- Mg<sub>3</sub>Zn<sub>5</sub>S<sub>8</sub> (Pm, monoclinic), -1% (100) biaxial strain: HSE06@PBE calculated electronic band gap 3.56 eV